At the optPBE-vdW level, a sheet of Hf4ZrSe10 shows a valence band maximum below the vacuum level of 5.82 eV.

According to DFT-HSE06, cubic ReNi₇ in Fm3̄m, no. 225 (remark: doubtful: the cells may be in different spin or electronic states, so their differences needn't come from the stated change) has a total magnetic moment per atom of 0.89 μ_B/atom.

At the DFT-HSE06 level, hexagonal Sc₅Ge₃ in P6₃/mcm, no. 193 (+3% equibiaxial strain in (0001), other strain components zero) shows a strain energy per atom of 28.01 meV atom⁻¹ and a mean in-plane stress σ∥ (positive = tensile) of 6.940 GPa.

At the SevenNet-l3i5 (machine-learned potential) level, PdSiTe in Pca21 (+1% biaxial strain in the (100) plane) shows an average volume per atom of 20.6 A^3/atom.

According to DFT-PBEsol, monoclinic HfV₂Te₄ in C2/m, no. 12 (remark: not the ground state) has a mean Hf-site bond distance (CN = 8) of 2.888 angstrom.

According to DFT-r2SCAN, orthorhombic CH₂ClI in Pna2₁, no. 33 ((001) in-plane biaxial strain of +0.5%) has an electron band mass of 1.42 m_e.

According to DFT-r2SCAN, tetragonal Ba₂Cu₂BiSbF₂ in P4mm, no. 99 has a density of electronic states g(E) within roughly 0.2 eV on either side of the Fermi level of 0.347 states/eV per atom.

According to DFT-r2SCAN, monoclinic Fr₄NaAg₃S₄ in C2/m, no. 12 (under 2 GPa) has an orientationally averaged effective hole mass (harmonic average) of 1.105 m_e.

At the MACE-MPA-0 (machine-learned potential) level, tetragonal BaSrMnZn₂As₂O₂ in I4mm, no. 107 shows a lowest Γ-point phonon frequency excluding acoustic modes (imaginary reported as negative) of 60.92 cm⁻¹.

According to optPBE-vdW, Ti9Al3CN2 in P-3m1 (remark: doubtful: it includes the strain energy of another functional's geometry) has a formation enthalpy of -0.87 eV/atom.

According to rVV10, Ta4MoSe10 in R3m has an average volume per atom of 22.5 A^3/atom.

According to DFT-PBEsol, tetragonal Ti₂Co₅NiAl₄ in I4/mmm, no. 139 (+1% strain applied along the [001] axis) has an average volume per atom of 11.9 A^3/atom.

At the r2SCAN+D3(BJ)-ATM level, triclinic C₆H₁₂N₂O₈ in P1̄, no. 2 (under 6 GPa) shows an orientationally averaged effective hole mass (harmonic average) of 1.870 m_e.

According to EAM (force field), Fe7Ni in Pmmm (-1% biaxial strain in the (100) plane) has an average volume per atom of 11.4 A^3/atom.

At the SevenNet-l3i5 (machine-learned potential) level, tetragonal LaFeAl₂O₆ in P4/mmm, no. 123 (remark: not the ground state; without LO-TO splitting) shows a highest optical phonon frequency at Γ of 919 cm⁻¹.

At the LDA (VWN) level, Sb3Se4 in R-3m shows a density of electronic states g(E) within roughly 0.2 eV on either side of the Fermi level of 0.422 states/eV per atom.